Q: What does r2SCAN meta-GGA give for rhombohedral V3MnRu4 in #166?
A: The bulk modulus is 251 GPa.

Q: What does r2SCAN+U give for V2O3F2 in P-1?
A: The magnetisation μ0M is 0.31 T.

Q: What does r2SCAN meta-GGA give for orthorhombic ZrPtSi in #62?
A: The L* value is 76, the a* value is 3, the CIELAB yellow-blue coordinate b* is 3 and the colour coordinate C* (CIELAB) is 4.

Q: What does r2SCAN meta-GGA give for triclinic RbLiTeO3·2H2O in #1?
A: The electric field gradient Vzz at Rb is 4.92 ×10²¹ V/m², the asymmetry parameter of the electric field gradient at Rb is 0.23, the Rb quadrupolar coupling magnitude is 15.9 MHz, the Rb NQR frequency ν_NQR (highest line) is 8.01 MHz, the electric field gradient Vzz at Li is 0.088 ×10²¹ V/m² and the asymmetry parameter of the electric field gradient at Li is 0.47.

Q: What does r2SCAN+rVV10 give for triclinic Cs4Ga2S5 in #2?
A: The electron effective mass along a direction 19° from [10−1] is 0.74 m_e, the electron effective mass along a direction 29° from [1−11] is 1.2 m_e and the electron effective mass me* (23° off the b-axis) is 1.7 m_e.

Q: What does r2SCAN meta-GGA give for Sr3U2PuN6 in C2/m?
A: The atomic volume is 17 Å^3/atom.

Q: What does r2SCAN meta-GGA give for Zr4RhGe in I422?
A: The optical absorption per unit volume of a small spherical particle in water between 400 and 700 nm is 16 μm²/μm³ and the optical absorption per unit volume of a small spherical particle in water between 700 and 1350 nm is 3.9 μm²/μm³.

Q: What does r2SCAN meta-GGA give for hexagonal Mg2Ni3Zn in #194?
A: The L* value is 82, the a* value is 1, the CIELAB yellow-blue coordinate b* is 16 and the colour coordinate C* (CIELAB) is 16.